Calculated properties

Within ωB97X-D3(BJ), the homogeneous gas reaction in which SiCl₄ and Al(C₂H₅)₃ swap ligands to yield SiCl₃CH₂CH₃ and Al(C₂H₅)₂Cl is found to have a ΔS‡ (298 K, 1 bar, singlet path, vs. separated reactants) of -195.0 J/(mol K) and a ZPVE term in the enthalpy barrier for the singlet channel with respect to infinitely separated reactants of 8.3 kJ mol⁻¹. Within ωB97X-D3(BJ), the gas-phase ligand exchange SiH3N(CH3)2 + SiH3N(CH3)2 → SiH2(N(CH3)2)2 + SiH4 is found to have a ΔS‡ (298 K, 1 bar, singlet path, vs. separated reactants) of -202.4 J/(mol K) and a ZPVE term in the enthalpy barrier for the singlet channel with respect to infinitely separated reactants of 9.5 kJ mol⁻¹. Within ωB97X-D3(BJ), the gas-phase reaction HfCp2Cl2 + SiH3OH → Hf(OSiH3)CpCl2 + CpH (second reactant: a molecular model of a lone silanol, in its smallest model; surface modeled: silica) is found to have a ΔS‡ (298 K, 1 bar, singlet path, vs. separated reactants) of -177.4 J/(mol K) and a ZPVE term in the enthalpy barrier for the singlet channel with respect to infinitely separated reactants of -9.7 kJ mol⁻¹. the gas-phase oxidative addition Ir(CH2CHCH2)(CO)3 + Si2H6 → Ir(CH2CHCH2)(SiH3)2(CO)3 was studied in ωB97X-D3(BJ), where its ΔS‡ (298 K, 1 bar, singlet path, vs. separated reactants) equals -164.0 J/(mol K) and its ZPVE term in the enthalpy barrier for the singlet channel with respect to infinitely separated reactants equals 4.3 kJ mol⁻¹. Within ωB97X-D3(BJ), the gas-phase oxidative addition Ru(cod)(CO)2 + NH3 → RuH(NH2)(cod)(CO)2 (cod: 1,5-cyclooctadiene) is found to have a ΔS‡ (298 K, 1 bar, singlet path, vs. separated reactants) of -161.6 J/(mol K) and a ZPVE term in the enthalpy barrier for the singlet channel with respect to infinitely separated reactants of -2.2 kJ mol⁻¹. the bimolecular gas-phase insertion step SiH₂ + VOCl₃ → VO(SiH₂Cl)Cl₂ was studied in ωB97X-D3(BJ), where its ΔS‡ (298 K, 1 bar, singlet path, vs. separated reactants) equals -140.8 J/(mol K) and its ZPVE term in the enthalpy barrier for the singlet channel with respect to infinitely separated reactants equals 8.4 kJ mol⁻¹. Within ωB97X-D3(BJ), Ir(Me-amd)(CO)₂ + NH₃ → IrH(Me-amd)(NH₂)(CO)₂ (oxidative addition, gas phase) (Me-amd: N,N'-dimethylacetamidinate) is found to have a ΔS‡ (298 K, 1 bar, singlet path, vs. separated reactants) of -153.8 J/(mol K) and a ZPVE term in the enthalpy barrier for the singlet channel with respect to infinitely separated reactants of -5.1 kJ mol⁻¹. the gas-phase reaction HfCl4 + HOSiH2OSiH2OH → Hf(OSiH2OSiH2OH)Cl3 + HCl (second reactant: a molecular model of a pair of neighbouring silanols; surface modeled: silica) was studied in ωB97X-D3(BJ) (remark: another of the model's groups binds in the highest saddle, which may lie too low), where its ΔS‡ (298 K, 1 bar, singlet path, vs. separated reactants) equals -203.3 J/(mol K) and its ZPVE term in the enthalpy barrier for the singlet channel with respect to infinitely separated reactants equals -5.2 kJ mol⁻¹. the gas-phase protolysis Cu(Me-amd) + N2H4 → Cu(NH2NH) + HMe-amd (HMe-amd: N,N'-dimethylacetamidine, Me-amd: N,N'-dimethylacetamidinate) was studied in ωB97X-D3(BJ), where its ΔS‡ (298 K, 1 bar, singlet path, vs. separated reactants) equals -173.8 J/(mol K) and its ZPVE term in the enthalpy barrier for the singlet channel with respect to infinitely separated reactants equals -3.6 kJ mol⁻¹. the gas-phase reaction HfI4 + SiH(OSiH3)3 → Hf(Si(OSiH3)3)I3 + HI (second reactant: a molecular model of a hydride; surface modeled: silica) was studied in ωB97X-D3(BJ) (remark: another of the model's groups binds in the highest saddle, which may lie too low), where its ΔS‡ (298 K, 1 bar, singlet path, vs. separated reactants) equals -184.0 J/(mol K) and its ZPVE term in the enthalpy barrier for the singlet channel with respect to infinitely separated reactants equals -6.8 kJ mol⁻¹. the gas-phase reaction between TaBr₅ and CH₃ yielding TaBr₄ and CH₃Br by abstraction was studied in ωB97X-D3(BJ), where its ΔS‡ (298 K, 1 bar, doublet path, vs. separated reactants) equals -125.4 J/(mol K) and its ZPE contribution to ΔH‡ relative to the separated reactants on the doublet surface equals 10.3 kJ mol⁻¹. Within ωB97X-D3(BJ), the gas-phase ligand exchange SnCl4 + Si2H6 → SnHCl3 + SiH3SiH2Cl is found to have a ΔS‡ (298 K, 1 bar, singlet path, vs. separated reactants) of -147.7 J/(mol K) and a ZPVE term in the enthalpy barrier for the singlet channel with respect to infinitely separated reactants of 3.7 kJ mol⁻¹. Within ωB97X-D3(BJ), the protonolysis reaction BF₃(g) + HCl(g) → BClF₂(g) + HF(g) is found to have a ΔS‡ (298 K, 1 bar, singlet path, vs. separated reactants) of -136.0 J/(mol K) and a ZPVE term in the enthalpy barrier for the singlet channel with respect to infinitely separated reactants of 0.0 kJ mol⁻¹. the gas-phase protolysis SiHCl3 + H2O2 → SiCl3OOH + H2 was studied in ωB97X-D3(BJ), where its ΔS‡ (298 K, 1 bar, singlet path, vs. separated reactants) equals -161.0 J/(mol K) and its ZPVE term in the enthalpy barrier for the singlet channel with respect to infinitely separated reactants equals -7.2 kJ mol⁻¹. Within ωB97X-D3(BJ), the gas-phase oxidative addition Ir(C2H4)Cp + NH3 → IrH(C2H4)(NH2)Cp is found to have a ΔS‡ (298 K, 1 bar, singlet path, vs. separated reactants) of -155.8 J/(mol K) and a ZPVE term in the enthalpy barrier for the singlet channel with respect to infinitely separated reactants of 1.3 kJ mol⁻¹. the gas-phase addition RuOF4 + CH3OH → Ru(CH3O)(OH)F4 was studied in ωB97X-D3(BJ) (remark: spin-contaminated), where its ΔS‡ (298 K, 1 bar, singlet path, vs. separated reactants) equals -159.2 J/(mol K) and its ZPVE term in the enthalpy barrier for the singlet channel with respect to infinitely separated reactants equals -6.8 kJ mol⁻¹. Within ωB97X-D3(BJ), the reaction of MoCl₅ with SiHCl₃ to form Mo(SiCl₃)Cl₄ and HCl in the gas phase is found to have a ΔS‡ (298 K, 1 bar, doublet path, vs. separated reactants) of -184.7 J/(mol K) and a ZPE contribution to ΔH‡ relative to the separated reactants on the doublet surface of -4.9 kJ mol⁻¹. Within ωB97X-D3(BJ), gas-phase ligand exchange between Ni(TMEDA)Cl₂ and Si₂H₆ to give NiH(TMEDA)Cl and SiH₃SiH₂Cl (tmeda: tetramethylethylenediamine) is found to have a ΔS_act at 298 K and 1 bar (triplet PES, separated reactants as reference) of -179.8 J/(mol K) and a ZPE(TS) − ZPE(separated reactants) for the triplet channel of 5.4 kJ mol⁻¹. the gas-phase protolysis Rh(acac)(cod) + HCl → Rh(cod)Cl + Hacac (Hacac: acetylacetone (enol), acac: acetylacetonate, cod: 1,5-cyclooctadiene) was studied in ωB97X-D3(BJ), where its ΔS‡ (298 K, 1 bar, singlet path, vs. separated reactants) equals -145.2 J/(mol K) and its ZPVE term in the enthalpy barrier for the singlet channel with respect to infinitely separated reactants equals -0.3 kJ mol⁻¹. Within ωB97X-D3(BJ), the gas-phase addition MoO2Br2 + BCl3 → MoO(BCl2O)Br2Cl is found to have a ΔS‡ (298 K, 1 bar, singlet path, vs. separated reactants) of -178.6 J/(mol K) and a ZPVE term in the enthalpy barrier for the singlet channel with respect to infinitely separated reactants of 2.4 kJ mol⁻¹. the gas-phase oxidative addition RhCp + NH3 → RhH(NH2)Cp was studied in ωB97X-D3(BJ), where its ΔS‡ (298 K, 1 bar, singlet path, vs. separated reactants) equals -141.7 J/(mol K) and its ZPVE term in the enthalpy barrier for the singlet channel with respect to infinitely separated reactants equals -2.4 kJ mol⁻¹. the gas-phase reaction HfI4 + cyclo[NHSiH2NHSiH2] → Hf(NHSiH2NHSiH2I)I3 (second reactant: a molecular model of a silazane ring of two Si; surface modeled: silicon nitride) was studied in ωB97X-D3(BJ) (remark: a structure keeps a stray imaginary mode), where its ΔS‡ (298 K, 1 bar, singlet path, vs. separated reactants) equals -172.8 J/(mol K) and its ZPVE term in the enthalpy barrier for the singlet channel with respect to infinitely separated reactants equals 6.5 kJ mol⁻¹. Within ωB97X-D3(BJ), the gas-phase insertion of Rh(acac) into CH₄ to form RhH(acac)(CH₃) (acac: acetylacetonate) (remark: a ground state's spin is unsure) is found to have a ΔS‡ (298 K, 1 bar, singlet path, vs. separated reactants) of -145.7 J/(mol K) and a ZPVE term in the enthalpy barrier for the singlet channel with respect to infinitely separated reactants of -0.6 kJ mol⁻¹. the gas-phase reaction between SiHCl₃ and SiCl₃ yielding SiHCl₂ and SiCl₄ by abstraction was studied in ωB97X-D3(BJ), where its ΔS‡ (298 K, 1 bar, doublet path, vs. separated reactants) equals -140.9 J/(mol K) and its ZPE contribution to ΔH‡ relative to the separated reactants on the doublet surface equals -2.5 kJ mol⁻¹. the gas-phase reaction Ru(C2H5)Cp(CO) + C6H5OH → RuH(OC6H5)(C2H5)Cp(CO) (second reactant: a molecular model of a phenolic hydroxyl; surface modeled: an oxidised carbon mask, or a resist) was studied in ωB97X-D3(BJ), where its ΔS‡ (298 K, 1 bar, singlet path, vs. separated reactants) equals -186.2 J/(mol K) and its ZPVE term in the enthalpy barrier for the singlet channel with respect to infinitely separated reactants equals -4.1 kJ mol⁻¹. ligand exchange between MoF₆ and SiH₃N(CH₃)₂ to give Mo(N(CH₃)₂)F₅ and SiH₃F in the gas phase was studied in ωB97X-D3(BJ), where its ΔS‡ (298 K, 1 bar, singlet path, vs. separated reactants) equals -206.2 J/(mol K) and its ZPVE term in the enthalpy barrier for the singlet channel with respect to infinitely separated reactants equals 13.7 kJ mol⁻¹. the gas-phase reaction between HfF₄ and SiH₃ yielding HfF₃ and SiH₃F by abstraction was studied in ωB97X-D3(BJ), where its ΔS‡ (298 K, 1 bar, doublet path, vs. separated reactants) equals -129.2 J/(mol K) and its ZPE contribution to ΔH‡ relative to the separated reactants on the doublet surface equals 7.8 kJ mol⁻¹. Within ωB97X-D3(BJ), the gas-phase reaction HfCp2Cl2 + SiH3OH → Hf(OSiH3)Cp2Cl + HCl (second reactant: a molecular model of a lone silanol, in its smallest model; surface modeled: silica) is found to have a ΔS‡ (298 K, 1 bar, singlet path, vs. separated reactants) of -177.3 J/(mol K) and a ZPVE term in the enthalpy barrier for the singlet channel with respect to infinitely separated reactants of -3.3 kJ mol⁻¹. the gas-phase reaction Si(CH3)3(OCH3) + Si(NH2)(OSiH3)3 → Si(CH3)3(NH2) + Si(OCH3)(OSiH3)3 (second reactant: a molecular model of an amino group on oxide; surface modeled: silicon oxynitride) was studied in ωB97X-D3(BJ), where its ΔS‡ (298 K, 1 bar, singlet path, vs. separated reactants) equals -263.2 J/(mol K) and its ZPVE term in the enthalpy barrier for the singlet channel with respect to infinitely separated reactants equals 16.1 kJ mol⁻¹. the gas-phase protolysis SiH3N(CH3)2 + HCOOH → SiH2(N(CH3)2)(OCHO) + H2 was studied in ωB97X-D3(BJ), where its ΔS‡ (298 K, 1 bar, singlet path, vs. separated reactants) equals -178.9 J/(mol K) and its ZPVE term in the enthalpy barrier for the singlet channel with respect to infinitely separated reactants equals -3.4 kJ mol⁻¹. Within ωB97X-D3(BJ), the bimolecular oxidative-addition reaction between PtCl₂(CO)(g) and N₂H₄(g) producing Pt(NH₂)₂Cl₂(CO)(g) (remark: spin-contaminated) is found to have a ΔS‡ (298 K, 1 bar, singlet path, vs. separated reactants) of -176.9 J/(mol K) and a ZPVE term in the enthalpy barrier for the singlet channel with respect to infinitely separated reactants of -3.3 kJ mol⁻¹. Within ωB97X-D3(BJ), the bimolecular gas-phase abstraction step O + SiH₂Cl₂ → SiHCl₂ + OH is found to have a ΔS_act at 298 K and 1 bar (triplet PES, separated reactants as reference) of -100.6 J/(mol K) and a ZPE(TS) − ZPE(separated reactants) for the triplet channel of -9.8 kJ mol⁻¹.